Calculated properties

[rev-vdW-DF2] a-InGaZnO4 surface at a coverage of 6.9 OH/nm², band of the O-H stretch of OH bonded to Ga (one mode per cell) at the reacting site after the step O-H* + AlMe3 → O-AlMe2* + CH4, simulation cell of 1.2 nm² (remark: not checked against measurements; one small patch, and a learned potential made the glass; the product may have lower forms): IR intensity per cell with the field normal to the surface = 6.0 km/mol